Computed values

Formula & Case & Theory & Remark & Result \\
\hline
reaction Ru(acac)2(CO)2* + O* → Ru(acac)(CO)2* + CH3C(O)2CHC(CH3)O* on Ru(0001) precovered with 5.0 O per nm² & 1.59 nm² cell, acac: acetylacetonate & RPBE//rev-vdW-DF2 & a lower path, on which other bonds change too, may exist; only an estimate, as no saddle converged; the clean surface's cell may differ in width; the clean surface's value is doubtful & transition-state energy relative to that on the clean surface, both referenced to the gas phase 1.38 eV \\
diffusion of the pair of substitutional Si and a vacancy on Cu sites along the (101)[010] symmetric tilt grain boundary in θ-CuAl2 & - & r2SCAN meta-GGA & not checked against measurements; a lower structure of the clean boundary exists & ΔE$_{seg}$ (reference: same defect in bulk CuAl$_2$, negative = segregation favored) -0.03 eV \\